Calculated properties

With r2SCAN with HSE06 band edges, we obtain for an Au2Bi/Si(100) Schottky contact (remark: this method failed its lab check) an n-type Schottky barrier height of 0.67 eV and a p-type Schottky barrier height of 0.45 eV.